Simulation summary

## single Mo adatom on the Co(0001) surface whose outermost layer is one-quarter Cu
RPBE results
remark: functionals disagree on its spin; the added element's arrangement is assumed
energy change on exchange with a surface atom: -0.918 eV

## single W adatom on the Ru(0001) surface whose outermost layer is one-quarter In
DFT (PBEsol) results
remark: the added element's arrangement is assumed
energy change on exchange with a surface atom: -1.751 eV

## a single Ru adatom on W(110) with Ge in a quarter of its top layer
r²SCAN+rVV10 results
remark: the added element's arrangement is assumed
energy change on exchange with a surface atom: -1.192 eV

## Si adatom on Cu(100)
r²SCAN+rVV10 results
energy change on exchange with a surface atom: 0.101 eV

## isolated Mo adatom on Mo(110) with in-surface Au at a concentration of 1/4 ML
r²SCAN+rVV10 results
remark: the adatom is metastable, as it's lower once it enters or rearranges the surface; the added element's arrangement is assumed
energy change on exchange with a surface atom: -1.578 eV

## a single Ru adatom on Ir(100)
r²SCAN+rVV10 results
energy change on exchange with a surface atom: 0.353 eV

## a single Mo adatom on Ta(110) with Ag in a quarter of its top layer
r²SCAN+rVV10 results
remark: the added element's arrangement is assumed
energy change on exchange with a surface atom: -2.465 eV